[PBE with spin-orbit coupling, by independent particles and with the shift to HSE06's gap, where absorption reaches 1 per μm] BiTeI [P3m1, #156], gap: HSE06, wavelength: 589, thickness: 500: photon energy at which absorption reaches 1 per μm with spin-orbit coupling = 0.69 eV
[PBE with spin-orbit coupling, by independent particles and with the shift to HSE06's gap, where absorption reaches 1 per μm] Rb2AgIrCl6 [Fm-3m, #225], gap: HSE06, wavelength: 589, thickness: 500: photon energy at which absorption reaches 1 per μm with spin-orbit coupling = 2.77 eV
[PBE with spin-orbit coupling, by independent particles and with the shift to HSE06's gap, where absorption reaches 1 per μm] LiPbBr3 [R3c, #161], gap: HSE06, wavelength: 589, thickness: 500 (remark: by direct transitions alone, 0.07 eV above the indirect gap): photon energy at which absorption reaches 1 per μm with spin-orbit coupling = 3.46 eV
[PBE with spin-orbit coupling, by independent particles and with the shift to HSE06's gap, where absorption reaches 1 per μm] Tl2Hg3Se4 [C2/c, #15], gap: HSE06, wavelength: 589, thickness: 500 (remark: by direct transitions alone, 0.28 eV above the indirect gap): photon energy at which absorption reaches 1 per μm with spin-orbit coupling = 2.03 eV
[PBE with spin-orbit coupling, by independent particles and with the shift to HSE06's gap, where absorption reaches 1 per μm] Mg3Be2Te5 [Cmc21], gap: HSE06, wavelength: 589, thickness: 500 (remark: by direct transitions alone, 0.17 eV above the indirect gap): photon energy at which absorption reaches 1 per μm with spin-orbit coupling = 3.35 eV